First-principles data

When boundary diffusion of O in hcp Ti along the (10-11)[1-210] symmetric tilt boundary is calculated with RPBE (remark: the same calculation in r2SCAN missed its lab check), the diffusion barrier of interstitial O along [1-210] is 1.73 eV and the diffusion barrier of interstitial O along [10-1-2] is 1.81 eV.

When the gas-phase ion-pair formation e⁻ + BMe2(acac) → BMe(acac)⁺ + CH3⁻ + e⁻ (acac: acetylacetonato) is calculated with ωB97M-V//ωB97X-D3(BJ) (remark: not checked against measurements), the thermodynamic threshold energy at 0 K is 8.01 eV.

When formation of cyclo[CH2CH2CH2CH2CH2CH]* and H* from cyclo[CH2CH2CH2CH2CH2CH2]* on the RuAl(110) facet with Al/Ru termination is calculated with optB88-vdW//rev-vdW-DF2 (remark: not checked against measurements), the ΔEr (each adsorbed species calculated separately) is 0.33 eV.

We ran rev-vdW-DF2 with HSE06 band edges on the Cr interstitial (Cr_i) in cubic Dy2O3 (Δμi = 0 for all elements, relative to the elemental phases) (remark: a lower state may be missing; an unsure finite-size correction; the guest's 4f shell is frozen; not checked against measurements) and found that its defect formation energy with EF halfway between the VBM and CBM is 2.00 eV and its favoured charge state with the Fermi energy at the middle of the band gap is 3 e.

When the Se-Te pair (SeSi–TeSi) in Si (charge +1, spin 1/2, about C3v symmetry, nucleus: Te with 3 Si at 2.57 Å, part of the defect, 4.08 Å from the atom with the most spin) is calculated with HSE (remark: probably depends on the cell's size; sensitive to the k-mesh; the isotropic part lacks core polarization; in a test radical the isotropic part was over 25% off the all-electron value), the smallest-magnitude eigenvalue of the ¹²⁵Te hyperfine tensor A is -462 MHz, the intermediate-magnitude principal value of the ¹²⁵Te hyperfine tensor is -462 MHz and the tellurium-125 hyperfine principal value, largest by magnitude is -479 MHz.

We ran PBEsol ΔSCF on r2SCAN geometries on Cl on O's site next to La on Zr's site in monoclinic ZrO2 (space group P21/c) (charge 0, on the O site with 3 Zr at 2.05 to 2.16 Å, atom: Cl with 3 Zr at 2.46 to 3.00 Å, 10 O at 2.60 to 3.13 Å and 1 La at 2.80 Å, part of the defect) (remark: such values missed their lab check, which had only other elements) and found that its Cl 2p core-level shift with respect to Cl_O in the +1 charge state is -0.28 eV.

We ran LDA on anatase TiO2 with 1 Y for Ti and 1 Cl for O in 8 formula units (lowest arrangement found, stress-free, space group P1, the ideal anatase cell's axes a ≤ b) (remark: the same calculation in r2SCAN+rVV10 missed its lab check; functionals give different space groups; the cell is polar, so this may be a frozen ferroelectric's response) and found that its c-axis soft-mode contribution normalized to the c-axis ionic dielectric constant is 0.40.

When Re on Zr's site in HfZrO4 (space group Cmmm) is calculated with r2SCAN with HSE06 band edges (remark: spin-orbit coupling matters here, and is left out; less sure for a partly filled d or f shell; the host's gap may be too narrow), the (3+/2+) charge transition level above the VBM is 1.70 eV, the (3+/2+) charge transition level below the CBM is 3.59 eV, the (2+/1+) charge transition level above the VBM is 2.17 eV, the (2+/1+) charge transition level below the CBM is 3.12 eV, the (1+/0) charge transition level above the VBM is 2.48 eV and the (1+/0) charge transition level below the CBM is 2.82 eV.

When the W-C pair (W on Ru's site and interstitial C) in Ru (space group P6_3/mmc) (96-site supercell, pair separation 2.07 Å, 4 common host neighbors, C coordinated by 5 Ru) is calculated with r²SCAN, the relaxation volume change ΔV_rel on pairing is -0.1 Å³, the largest displacement among the host lattice atoms is 0.12 Å, the Bader charge on W is 1.01 e, the nearest W–Ru separation is 2.58 Å, the distance of the tungsten atom from its nominal lattice position is 0.12 Å and the Bader charge on C is -0.97 e.

When near-interface O vacancy in GeO2/Ge(001) (z = 1.9 Å into a-GeO2 (z = 0 at interface 1), bonding neighbors: 2 Ge) is calculated with TASK (remark: one site in one model; shallow levels aren't counted), the charge state stable for all Fermi levels in the Ge band gap is 0.00 e.

We ran harmonic transition-state theory on r2SCAN+rVV10//rev-vdW-DF2 on C2H5(ads) → CH3CH(ads) + H(ads) on Al3Ti(110) (Al termination, C precoverage 10.7 nm⁻²) (cell cross-section 1.4 nm^2) (remark: the same calculation in rev-vdW-DF2 missed its lab check on clean surfaces' barriers; the surface itself rearranges; the layer rearranges into a lower form than its reference; the layer has a lower arrangement that the search missed; the barrier may be too high, as the path starts above the reactants' lowest state; counts from the reactant's rearranged layer; the top may be too high, as its layer is in a higher form than the reactant's; may include a further rebuilding of the surface) and found that its log10(k1/s⁻¹), forward step, T = 200 °C is -6.4, its log10(k1/s⁻¹), forward step, T = 300 °C is -3.1 and its log10(k1/s⁻¹), forward step, T = 400 °C is -0.8.

We ran r2SCAN on HSE06 geometries on the Zn-Zn pair (ZnGa–ZnGa) in GaN (charge -1, spin 1/2, about Cs symmetry, nucleus: Ga with 4 N at 1.92 to 1.95 Å, 3.7 Å from the atom with the most spin, mean of 2 alike) and found that its CQ(⁶⁹Ga) is -6.48 MHz and its N↑ − N↓ in the atom's Voronoi cell is -0.002 electrons.

When an O atom (neighbours Ga at 1.89 Å (which has 4 O), Ga at 1.92 Å (4 O), Zn at 2.04 Å (4 O), Zn at 2.06 Å (4 O)) in amorphous gallium-zinc oxide (1:2 Ga:Zn) (defect-free quenched configuration #3, spectral broadening 1 eV, measured ZnO peak used as the energy calibration standard) is calculated with r2SCAN with half a core hole (remark: such values missed their lab check; a learned potential made the glass), the oxygen K-edge XAS onset (0.25 Mb cross-section threshold) is 533.14 eV, the O K-edge XAS centroid (528–548 eV) is 539.13 eV and the O K-edge XAS peak position (only peak) is 537.9 eV.

We ran r2SCAN+rVV10 on rescaled PBEsol geometries on the A step (close-packed, with a square microfacet) on the (111) surface of Pt (space group Fm-3m) (obtained from the unreconstructed stepped (223) surface with single-layer steps and 11.2 Å terraces) (remark: this method missed its lab check) and found that its formation energy per step-edge period is 361 meV and its ledge energy per unit length is 129.6 meV/Å.

We ran r²SCAN on fluorine atom occupying an interstitial hole at the (111) twin grain boundary in MnP-type NiSi (A = 1.14 nm² per solute) (remark: not checked against measurements; the cut leaves faces that lie above the crystal's plain ones) and found that its Rice-Wang embrittlement energy per solute atom, signed negative for embrittlers and positive for cohesion enhancers, solute not redistributed after cleavage is -2.22 eV, its change in the Griffith work of interfacial separation due to the solute (solute left at the site where cleavage finds it) is -0.31 J/m² and its free-surface segregation energy from an interstitial site in bulk NiSi (negative if bound), solute left where the cleavage finds it is -3.87 eV.

When an ordered monolayer of the phosphonic acid C18H39O3P (R-PO(OH)2 → RPO3H* + H*, R = octadecyl, H* on a surface anion) on unmodified RuO2 (110) surface (grafting density 2.55 molecules/nm², 1 per simulation cell) is calculated with rev-vdW-DF2 (remark: this kind of calculation missed its lab check; r2SCAN+rVV10's magnetism here may be an artefact; such tilts were far too large; without spin, though the layer may be magnetic), the chain tilt angle from the surface normal is 63 deg.

When TS1 (Zn(OH)(H2O)2-TeH + HF, Zn–Te cleavage, ZnTe cluster model, aq.) (3 further explicit waters, etchant at 1 mol/L, a path on which the metal first binds the new group; at this point: Zn-F forms) is calculated with ωB97M-V/SMD//B3LYP-D4, the WBI(Zn–Te_leaving) is 0.35, the central Zn atomic charge (IAO) is 1.46 e, the intrinsic atomic orbital (IAO) charge of the departing tellurium is -0.72 e and the Wiberg bond index (WBI) for the incipient Zn–F bond is 0.05.

When the band of the bend of OH bonded to Hf (mixed with the torsion of OH bonded to Si; one mode per cell) at the reacting site before the step O-H* + O-Hf(OH)3* → (O)2Hf(OH)2* + H2O (earlier: HfCl4 binds at O-H and loses Cl as HCl, then H2O replaces the grafted group's Cl with OH, releasing HCl (three times)) on a-SiO2 surface at a coverage of 4.1 OH/nm² (supercell cross-section 1.5 nm²) is calculated with r2SCAN+rVV10 (remark: not checked against measurements; one small patch, and a learned potential made the glass; less sure, as it couples to atoms that were held), the out-of-plane IR intensity per cell is 0.1 km/mol.

We ran harmonic transition-state theory on r2SCAN+rVV10//rev-vdW-DF2 on the reaction MoO2(acac)2* → MoO2(CH3C(O)CC(CH3)O)(acac)* + H* on Mo(110) precovered with 9.1 CO per nm² (1.75 nm² cell, acac: acetylacetonate) (remark: the same calculation in rev-vdW-DF2 missed its lab check on clean surfaces' barriers; may be too fast, as any rise to the separated fragments isn't counted) and found that its log10(k1/s⁻¹), forward step, T = 200 °C is 5.6, its log10(k1/s⁻¹), forward step, T = 300 °C is 6.8, its log10(k1/s⁻¹), forward step, T = 400 °C is 7.7 and its log10 of the unblocked reaction probability per gas-surface encounter at 300 °C (no blocking by the layer) is 0.0.

When a Ga atom (with a share of the trapped electrons; neighbours O at 1.84, 1.90 and 1.94 Å; nearest metal Ga at 2.42 Å; 1.64 Å from the defect) at an O vacancy (charge 0; the missing O was bonded to 3 Ga; nearest metals Ga at 1.5 Å, Ga at 1.6 Å, Ga at 2.3 Å, In at 3.5 Å and Ga at 3.7 Å) in amorphous indium-gallium oxide (1:5 In:Ga) is calculated with HSE06 ΔSCF on r2SCAN geometries (remark: not checked against measurements; a learned potential made the glass), the Ga 2p core-level binding energy shift relative to the Ga average in the defect-free film is -0.31 eV.

We ran HSE06 on r2SCAN geometries on a recoiling Mo atom in MoS2 (2H polytype, 6-fold S-coordinated, 150-atom supercell at 0 K, r2SCAN+rVV10 lattice constants, recoil ~3° off a bond axis, pointing away from that neighbour, 42° from the nearest bond direction, 47° from the c axis, impact parameter 1.3 Å to the S atom 3.8 Å ahead, single trajectory at a 27.1 eV recoil) (remark: not checked against measurements) and found that its excess potential energy ΔE_pot over the pristine lattice at the trajectory's highest-energy snapshot is 21.53 eV.

We ran rev-vdW-DF2 on RuO4 adsorbed on Ru/Si-terminated CsCl-type RuSi(110) precovered with 7.2 CH3 per nm² (cell cross-section 0.97 nm^2) (remark: the surface itself rearranges; an adsorbed state may be short-lived) and found that its net charge of the adsorbed species by Bader analysis is -4.33 e, its adsorption-induced work function change is -0.06 eV and its largest harmonic frequency of the adsorbed species is 624 cm⁻¹.

When the band of the rock of NH2 bonded to Si (the higher in wavenumber of 2 such; 2 modes per cell) at the reacting site after the step Ru(chd)(CO)3 → Ru(chd)(CO)2* + CO (chd = 1,3-cyclohexadiene) on β-phase Si3N4 (0001) surface with areal densities of 6.0 NH2/nm² and 6.0 NH/nm² (supercell cross-section 1.5 nm²) is calculated with r2SCAN+rVV10 (remark: such values missed their lab check in r2SCAN+rVV10; the product may have lower forms; less sure, as it couples to atoms that were held), the lowest harmonic frequency in the band is 881 cm⁻¹ and the highest harmonic frequency in the band is 885 cm⁻¹.

We ran r²SCAN on the Cl interstitial (Cl_i) in ZrB2 (space group P6/mmm) (most favorable position, Cl 2-fold coordinated by B, with respect to Cl in gaseous Cl2) (remark: not checked against measurements) and found that its solution energy without ZPE correction is 11.02 eV and its zero-point-corrected energy of solution ΔE_sol is 11.10 eV.